Simulation summary

r2SCAN+rVV10 run on (101) surface of α-cristobalite SiO2 at a coverage of 4.9 NH2 nm⁻², reaction N-H* + MgCp2 → N-Mg(C5H5)* + CpH (first ligand exchange), calculated in a cell of 1.63 square nanometers (remark: the surface is metastable, as it has a lower form) finished: change in slab dipole per cell along the outward normal from before to after the step, once any volatile product has left = -0.50 e Å